Simulation summary

Calculations on Mg2SbAsTe4Br2 (space group Cm) with GAM yield a calculated band gap of 0.49 eV.
With HSE06, we obtain for monoclinic Mg₂ZnNiO₄ (space group Pm, no. 6) a calculated band gap of 2.23 eV.
With r2SCAN+D3(BJ)-ATM+SOC, we obtain for triclinic Mg₅Rh₄Ga₂ (001) (space group P-1, no. 2) (7.5 Å film) a calculated band gap of 0.00 eV.
Calculations on monoclinic Cu₂CdSiTe₃S (space group Pc, no. 7) with LDA yield a calculated band gap of 0.23 eV.
Calculations on a thin (001)-oriented layer of YS (yttrium monosulfide) (about 11 Å thick, with Mn for the outermost Y) with HSE06 yield a calculated band gap of 0.00 eV.
Calculations on Co3Pt5 (space group P4/mmm) with HSE06 yield a calculated band gap of 0.00 eV.
Calculations on tetragonal HfCu₄Zn₄ (110) (space group I4/mmm, no. 139) (11.9 Å film) with HSE06 yield a calculated band gap of 0.00 eV.
Calculations on tetragonal Ta₂RuNiSn₂ (space group I-42d, no. 122) with HSE06 yield a calculated band gap of 0.66 eV.
Calculations on orthorhombic WRh₃ (100) (space group Pmmn, no. 59) (4.3 Å film) with HISS yield a calculated band gap of 0.00 eV.
Calculations on the (100) surface of TiTaNb (space group I4mm) (8.2 Å film) with MGGAC yield a calculated band gap of 0.00 eV.
With r2SCAN+SOC, we obtain for a (11-20) slab of hexagonal RaO (radium oxide) (space group P6₃/mmc, no. 194) (7.8 Å film) a calculated band gap of 1.38 eV.
With PBEsol, we obtain for hexagonal AuZn₅ (space group P-62m, no. 189) a calculated band gap of 0.00 eV.
With HISS, we obtain for rhombohedral ZrTi₂VN₄ (11-20) (space group R-3m, no. 166) (4.5 Å film) a calculated band gap of 0.00 eV.
Calculations on monoclinic BaCu₂Al (space group C2/m, no. 12) with PBEsol yield a calculated band gap of 0.00 eV.
Calculations on orthorhombic Ti₄Ni₂P₃ (010) (space group Amm2, no. 38) (21.4 Å film) with PBEsol yield a calculated band gap of 0.00 eV.
Calculations on tetragonal Ir₂ZnGa (110) (space group P4/mmm, no. 123) (10.6 Å film) with PBEsol yield a calculated band gap of 0.00 eV.